Simulation summary

At the PBEsol level, a film, in (001) orientation, of MgY2Se3 (about 9 Å thick (on the ordered crystal's own axes), with Dy for the outermost Y) (remark: doubtful) shows a distance from a replaced site to the nearest atom of the rest of the film of 2.773 Å.
At the PBEsol level, a film, in (010) orientation, of MnCr2TaO8 (about 10 Å thick (on the ordered crystal's own axes), with S for the outermost O) (remark: doubtful: the cells may differ in a second way, such as a distortion that only some of them made, so their differences needn't come from the stated change) shows a distance from a replaced site to the nearest atom of the rest of the film of 2.509 Å.
According to PBEsol, a film, in (100) orientation, of La5Ir2Zn5 (about 12 Å thick (on the ordered crystal's own axes), with Sm for the outermost La) (remark: doubtful: the cells may differ in a second way, such as a distortion that only some of them made, so their differences needn't come from the stated change) has a distance from a replaced site to the nearest atom of the rest of the film of 2.929 Å.
At the PBEsol level, a film, in (111) orientation, of YbIn3 (about 8 Å thick, with Sn for the outermost In) shows a distance from a replaced site to the nearest atom of the rest of the film of 3.224 Å.